{"compound": "anatase TiO2", "space_group": "I41/amd", "system": "vacancy of O next to interstitial H, in its lowest form at each charge", "method": "hybrid DFT (HSE06)", "remark": "the pair may not be bound; not checked against measurements", "algebraically smallest eigenvalue of P_ij, the elastic dipole tensor, in the +3 charge state with E_F at the valence-band edge (positive if the crystal expands) [eV]": 9.6, "intermediate principal value of the force dipole tensor (elastic dipole, positive for dilation of the crystal) in the +3 charge state, E_F at the valence band top [eV]": 14.8, "maximum eigenvalue of the elastic dipole tensor P_ij for q = +3 and E_F = E_VBM (positive = expansive) [eV]": 20.6}
{"compound": "3C-SiC", "space_group": "F-43m", "system": "W on Si's site, in its lowest form at each charge", "method": "DFT (r2SCAN)", "remark": "not checked against measurements", "algebraically smallest eigenvalue of P_ij, the elastic dipole tensor, in the +1 charge state with E_F at the valence-band edge (positive if the crystal expands) [eV]": 8.3, "intermediate principal value of the force dipole tensor (elastic dipole, positive for dilation of the crystal) in the +1 charge state, E_F at the valence band top [eV]": 8.3, "maximum eigenvalue of the elastic dipole tensor P_ij for q = +1 and E_F = E_VBM (positive = expansive) [eV]": 11.7}
{"compound": "α-quartz silicon dioxide", "space_group": "P3221, No. 154", "system": "Ag(Si) center, most stable configuration of each charge state", "method": "hybrid DFT (HSE06)", "remark": "the supercell may bias an open shell's anisotropy; not checked against measurements", "lowest principal value of the force dipole tensor at defect charge q = 0 (positive when it dilates the crystal) [eV]": -1.1, "intermediate eigenvalue of the elastic dipole tensor in charge state 0 (positive for lattice expansion) [eV]": 0.6, "largest eigenvalue of the defect force-dipole tensor at charge 0 (positive when the defect expands the lattice) [eV]": 8.5}
{"compound": "beta-silicon nitride", "system": "Ge(N) center, most stable configuration of each charge state", "method": "DFT (r2SCAN)", "remark": "not checked against measurements", "algebraically smallest eigenvalue of P_ij, the elastic dipole tensor, in the +3 charge state with E_F at the valence-band edge (positive if the crystal expands) [eV]": -8.7, "intermediate principal value of the force dipole tensor (elastic dipole, positive for dilation of the crystal) in the +3 charge state, E_F at the valence band top [eV]": 8.2, "maximum eigenvalue of the elastic dipole tensor P_ij for q = +3 and E_F = E_VBM (positive = expansive) [eV]": 18.5}
{"compound": "monoclinic HfO2", "space_group": "P21/c", "system": "F on O's site next to N on O's site, in its lowest form at each charge", "method": "DFT (r2SCAN)", "remark": "not checked against measurements", "lowest principal value of the force dipole tensor at defect charge q = 0 (positive when it dilates the crystal) [eV]": 0.1, "intermediate eigenvalue of the elastic dipole tensor in charge state 0 (positive for lattice expansion) [eV]": 2.1, "largest eigenvalue of the defect force-dipole tensor at charge 0 (positive when the defect expands the lattice) [eV]": 5.1}
{"compound": "CuAu-type InGaAs2", "system": "Ag(i) center, ordered phase of the alloy, lowest-energy point on the hopping path", "method": "hybrid DFT (HSE06)", "remark": "a rival form or path lies close; not checked against measurements", "algebraically smallest eigenvalue of P_ij, the elastic dipole tensor, in the +1 charge state with E_F at the valence-band edge (positive if the crystal expands) [eV]": 4.0, "intermediate principal value of the force dipole tensor (elastic dipole, positive for dilation of the crystal) in the +1 charge state, E_F at the valence band top [eV]": 7.6, "maximum eigenvalue of the elastic dipole tensor P_ij for q = +1 and E_F = E_VBM (positive = expansive) [eV]": 7.6}
{"compound": "C", "space_group": "Fd-3m", "system": "interstitial B, in the lowest form on its migration path", "method": "hybrid DFT (HSE06)", "remark": "a rival form or path lies close; the same calculation in r2SCAN missed its lab check", "algebraically smallest eigenvalue of P_ij, the elastic dipole tensor, in the +1 charge state with E_F at the valence-band edge (positive if the crystal expands) [eV]": 14.7, "intermediate principal value of the force dipole tensor (elastic dipole, positive for dilation of the crystal) in the +1 charge state, E_F at the valence band top [eV]": 24.8, "maximum eigenvalue of the elastic dipole tensor P_ij for q = +1 and E_F = E_VBM (positive = expansive) [eV]": 57.7}
{"compound": "beta-gallium(III) oxide", "system": "N(O)-Si(Ga) complex, most stable configuration of each charge state", "method": "hybrid DFT (HSE06)", "remark": "not checked against measurements", "lowest principal value of the force dipole tensor at defect charge q = 0 (positive when it dilates the crystal) [eV]": -5.9, "intermediate eigenvalue of the elastic dipole tensor in charge state 0 (positive for lattice expansion) [eV]": -5.4, "largest eigenvalue of the defect force-dipole tensor at charge 0 (positive when the defect expands the lattice) [eV]": -1.1}
{"compound": "WC-type tantalum mononitride", "system": "C(N) center", "method": "DFT (r2SCAN)", "remark": "a doubtful electronic state; not checked against measurements", "lowest eigenvalue of the elastic dipole tensor (positive for lattice expansion) [eV]": 1.8, "intermediate principal elastic dipole component (sign convention: positive = expansive) [eV]": 4.3, "largest eigenvalue of the defect force-dipole tensor (positive when the defect expands the lattice) [eV]": 4.3}
{"compound": "diamond-cubic Ge", "space_group": "Fd-3m", "system": "interstitial O, in its lowest form at each charge", "method": "hybrid DFT (HSE06)", "lowest principal value of the force dipole tensor at defect charge q = 0 (positive when it dilates the crystal) [eV]": 2.5, "intermediate eigenvalue of the elastic dipole tensor in charge state 0 (positive for lattice expansion) [eV]": 2.6, "largest eigenvalue of the defect force-dipole tensor at charge 0 (positive when the defect expands the lattice) [eV]": 13.8}
{"compound": "A-type lanthana", "system": "F(O)-Si(La) complex, most stable configuration of each charge state", "method": "DD-r2SCAN", "remark": "not checked against measurements", "lowest principal value of the force dipole tensor at defect charge q = 0 (positive when it dilates the crystal) [eV]": -1.1, "intermediate eigenvalue of the elastic dipole tensor in charge state 0 (positive for lattice expansion) [eV]": 0.1, "largest eigenvalue of the defect force-dipole tensor at charge 0 (positive when the defect expands the lattice) [eV]": 6.1}
{"compound": "cubic yttria", "system": "C(O)-V(O) complex, lowest-energy state along the hop path", "method": "DFT (PBEsol)", "remark": "a rival form or path lies close; not checked against measurements", "lowest principal value of the force dipole tensor at defect charge q = 0 (positive when it dilates the crystal) [eV]": -8.6, "intermediate eigenvalue of the elastic dipole tensor in charge state 0 (positive for lattice expansion) [eV]": 0.2, "largest eigenvalue of the defect force-dipole tensor at charge 0 (positive when the defect expands the lattice) [eV]": 5.3}
{"compound": "hafnon (hafnium orthosilicate)", "system": "Si(Hf) center, most stable configuration of each charge state", "method": "hybrid DFT (HSE06)", "remark": "not checked against measurements", "algebraically smallest eigenvalue of P_ij, the elastic dipole tensor, in the -2 charge state with E_F at the valence-band edge (positive if the crystal expands) [eV]": 12.1, "intermediate principal value of the force dipole tensor (elastic dipole, positive for dilation of the crystal) in the -2 charge state, E_F at the valence band top [eV]": 16.1, "maximum eigenvalue of the elastic dipole tensor P_ij for q = -2 and E_F = E_VBM (positive = expansive) [eV]": 19.0}
{"compound": "ZnO (zinc(II) oxide)", "system": "Li(Zn) center, most stable configuration of each charge state", "method": "DFT (r2SCAN)", "remark": "not checked against measurements", "algebraically smallest eigenvalue of P_ij, the elastic dipole tensor, in the -1 charge state with E_F at the valence-band edge (positive if the crystal expands) [eV]": -4.0, "intermediate principal value of the force dipole tensor (elastic dipole, positive for dilation of the crystal) in the -1 charge state, E_F at the valence band top [eV]": -4.0, "maximum eigenvalue of the elastic dipole tensor P_ij for q = -1 and E_F = E_VBM (positive = expansive) [eV]": -3.5}
{"compound": "C54 titanium disilicide", "system": "Ti(Si) center", "method": "DFT (PBEsol)", "remark": "not checked against measurements", "lowest eigenvalue of the elastic dipole tensor (positive for lattice expansion) [eV]": 0.7, "intermediate principal elastic dipole component (sign convention: positive = expansive) [eV]": 4.0, "largest eigenvalue of the defect force-dipole tensor (positive when the defect expands the lattice) [eV]": 11.6}
{"compound": "Si (silicon)", "system": "Mg(Si) center, most stable configuration of each charge state", "method": "DFT (r2SCAN)", "lowest principal value of the force dipole tensor at defect charge q = 0 (positive when it dilates the crystal) [eV]": 4.5, "intermediate eigenvalue of the elastic dipole tensor in charge state 0 (positive for lattice expansion) [eV]": 5.3, "largest eigenvalue of the defect force-dipole tensor at charge 0 (positive when the defect expands the lattice) [eV]": 11.1}
{"compound": "corundum (aluminum oxide)", "system": "W(i) center, most stable configuration of each charge state", "method": "hybrid DFT (HSE06)", "remark": "the same atoms are lower as another defect; a doubtful state; not checked against measurements", "algebraically smallest eigenvalue of P_ij, the elastic dipole tensor, in the +4 charge state with E_F at the valence-band edge (positive if the crystal expands) [eV]": 27.0, "intermediate principal value of the force dipole tensor (elastic dipole, positive for dilation of the crystal) in the +4 charge state, E_F at the valence band top [eV]": 27.0, "maximum eigenvalue of the elastic dipole tensor P_ij for q = +4 and E_F = E_VBM (positive = expansive) [eV]": 65.9}
{"compound": "HfZrO4", "space_group": "Pc", "system": "Ga on Hf's site next to a vacancy of O, an ordered alloy, in its lowest form at each charge", "method": "hybrid DFT (HSE06)", "remark": "not checked against measurements", "algebraically smallest eigenvalue of P_ij, the elastic dipole tensor, in the +1 charge state with E_F at the valence-band edge (positive if the crystal expands) [eV]": -8.1, "intermediate principal value of the force dipole tensor (elastic dipole, positive for dilation of the crystal) in the +1 charge state, E_F at the valence band top [eV]": -3.8, "maximum eigenvalue of the elastic dipole tensor P_ij for q = +1 and E_F = E_VBM (positive = expansive) [eV]": -1.2}
{"compound": "MnP-type nickel monosilicide", "system": "Zr(Ni)-V(Ni) complex, lowest-energy state along the hop path", "method": "RPBE", "remark": "a rival form or path lies close; not checked against measurements", "lowest eigenvalue of the elastic dipole tensor (positive for lattice expansion) [eV]": 0.6, "intermediate principal elastic dipole component (sign convention: positive = expansive) [eV]": 5.7, "largest eigenvalue of the defect force-dipole tensor (positive when the defect expands the lattice) [eV]": 13.8}
{"compound": "AlN (aluminum nitride)", "system": "O(N)-O(N) complex, most stable configuration of each charge state", "method": "hybrid DFT (HSE06)", "remark": "not checked against measurements", "lowest principal value of the force dipole tensor at defect charge q = 0 (positive when it dilates the crystal) [eV]": -1.2, "intermediate eigenvalue of the elastic dipole tensor in charge state 0 (positive for lattice expansion) [eV]": 4.0, "largest eigenvalue of the defect force-dipole tensor at charge 0 (positive when the defect expands the lattice) [eV]": 17.9}
{"compound": "monoclinic zirconium dioxide", "system": "As(Zr) center, most stable configuration of each charge state", "method": "DFT (r2SCAN)", "remark": "not checked against measurements", "algebraically smallest eigenvalue of P_ij, the elastic dipole tensor, in the -1 charge state with E_F at the valence-band edge (positive if the crystal expands) [eV]": 3.3, "intermediate principal value of the force dipole tensor (elastic dipole, positive for dilation of the crystal) in the -1 charge state, E_F at the valence band top [eV]": 6.8, "maximum eigenvalue of the elastic dipole tensor P_ij for q = -1 and E_F = E_VBM (positive = expansive) [eV]": 11.3}
{"compound": "L12 scandium trialuminide", "space_group": "Pm-3m, No. 221", "system": "P(Al) center", "method": "RPBE", "remark": "not checked against measurements", "lowest eigenvalue of the elastic dipole tensor (positive for lattice expansion) [eV]": -2.7, "intermediate principal elastic dipole component (sign convention: positive = expansive) [eV]": -2.7, "largest eigenvalue of the defect force-dipole tensor (positive when the defect expands the lattice) [eV]": 2.0}
{"compound": "zinc-blende SiGe", "space_group": "F-43m", "system": "Rh on Si's site, an ordered alloy, in its lowest form at each charge", "method": "DD-r2SCAN", "remark": "the same atoms are lower as another defect; the spin is unsure; not checked against measurements", "algebraically smallest eigenvalue of P_ij, the elastic dipole tensor, in the -1 charge state with E_F at the valence-band edge (positive if the crystal expands) [eV]": -7.4, "intermediate principal value of the force dipole tensor (elastic dipole, positive for dilation of the crystal) in the -1 charge state, E_F at the valence band top [eV]": -6.0, "maximum eigenvalue of the elastic dipole tensor P_ij for q = -1 and E_F = E_VBM (positive = expansive) [eV]": 10.0}
{"compound": "bixbyite indium(III) oxide", "space_group": "Ia-3, No. 206", "system": "Os(In) center, most stable configuration of each charge state", "method": "DD-r2SCAN", "remark": "the supercell may bias an open shell's anisotropy; not checked against measurements", "algebraically smallest eigenvalue of P_ij, the elastic dipole tensor, in the +3 charge state with E_F at the valence-band edge (positive if the crystal expands) [eV]": -0.5, "intermediate principal value of the force dipole tensor (elastic dipole, positive for dilation of the crystal) in the +3 charge state, E_F at the valence band top [eV]": -0.1, "maximum eigenvalue of the elastic dipole tensor P_ij for q = +3 and E_F = E_VBM (positive = expansive) [eV]": 1.5}
{"compound": "wurtzite GaN", "space_group": "P63mc", "system": "As on N's site next to As on N's site, in its lowest form at each charge", "method": "DFT (r2SCAN)", "remark": "not checked against measurements", "algebraically smallest eigenvalue of P_ij, the elastic dipole tensor, in the +1 charge state with E_F at the valence-band edge (positive if the crystal expands) [eV]": 33.0, "intermediate principal value of the force dipole tensor (elastic dipole, positive for dilation of the crystal) in the +1 charge state, E_F at the valence band top [eV]": 45.1, "maximum eigenvalue of the elastic dipole tensor P_ij for q = +1 and E_F = E_VBM (positive = expansive) [eV]": 45.6}
{"compound": "ZrSiO4 (zirconium orthosilicate)", "space_group": "I41/amd, No. 141", "system": "V(Si) center, most stable configuration of each charge state", "method": "HSEsol", "remark": "not checked against measurements", "algebraically smallest eigenvalue of P_ij, the elastic dipole tensor, in the -4 charge state with E_F at the valence-band edge (positive if the crystal expands) [eV]": 17.9, "intermediate principal value of the force dipole tensor (elastic dipole, positive for dilation of the crystal) in the -4 charge state, E_F at the valence band top [eV]": 17.9, "maximum eigenvalue of the elastic dipole tensor P_ij for q = -4 and E_F = E_VBM (positive = expansive) [eV]": 29.0}
{"compound": "Ru (ruthenium metal)", "system": "Nb(Ru)-V(Ru) complex, lowest-energy state along the hop path", "method": "DFT (r2SCAN)", "remark": "a rival form or path lies close; the same calculation in PBEsol missed its lab check", "lowest eigenvalue of the elastic dipole tensor (positive for lattice expansion) [eV]": -3.0, "intermediate principal elastic dipole component (sign convention: positive = expansive) [eV]": -1.0, "largest eigenvalue of the defect force-dipole tensor (positive when the defect expands the lattice) [eV]": 2.6}
{"compound": "GaP (gallium(III) phosphide)", "system": "W(Ga) center, most stable configuration of each charge state", "method": "DD-r2SCAN", "remark": "not checked against measurements", "lowest principal value of the force dipole tensor at defect charge q = 0 (positive when it dilates the crystal) [eV]": 1.0, "intermediate eigenvalue of the elastic dipole tensor in charge state 0 (positive for lattice expansion) [eV]": 1.0, "largest eigenvalue of the defect force-dipole tensor at charge 0 (positive when the defect expands the lattice) [eV]": 2.5}
{"compound": "rutile germania", "system": "Ti(Ge)-V(Ge) complex, lowest-energy state along the hop path", "method": "DFT (r2SCAN)", "remark": "a rival form or path lies close; not checked against measurements", "algebraically smallest eigenvalue of P_ij, the elastic dipole tensor, in the -4 charge state with E_F at the valence-band edge (positive if the crystal expands) [eV]": 12.7, "intermediate principal value of the force dipole tensor (elastic dipole, positive for dilation of the crystal) in the -4 charge state, E_F at the valence band top [eV]": 21.4, "maximum eigenvalue of the elastic dipole tensor P_ij for q = -4 and E_F = E_VBM (positive = expansive) [eV]": 25.6}
{"compound": "theta-copper dialuminide", "space_group": "I4/mcm, No. 140", "system": "Ta(Al) center", "method": "DFT (PBEsol)", "remark": "not checked against measurements", "lowest eigenvalue of the elastic dipole tensor (positive for lattice expansion) [eV]": -0.9, "intermediate principal elastic dipole component (sign convention: positive = expansive) [eV]": -0.1, "largest eigenvalue of the defect force-dipole tensor (positive when the defect expands the lattice) [eV]": 0.7}
{"compound": "C11b molybdenum disilicide", "system": "As(Si) center", "method": "DFT (r2SCAN)", "remark": "not checked against measurements", "lowest eigenvalue of the elastic dipole tensor (positive for lattice expansion) [eV]": 1.5, "intermediate principal elastic dipole component (sign convention: positive = expansive) [eV]": 5.0, "largest eigenvalue of the defect force-dipole tensor (positive when the defect expands the lattice) [eV]": 5.0}
{"compound": "MgO", "space_group": "Fm-3m", "system": "Na on Mg's site next to interstitial H, in its lowest form at each charge", "method": "DFT (r2SCAN)", "remark": "not checked against measurements", "lowest principal value of the force dipole tensor at defect charge q = 0 (positive when it dilates the crystal) [eV]": 5.0, "intermediate eigenvalue of the elastic dipole tensor in charge state 0 (positive for lattice expansion) [eV]": 9.6, "largest eigenvalue of the defect force-dipole tensor at charge 0 (positive when the defect expands the lattice) [eV]": 10.4}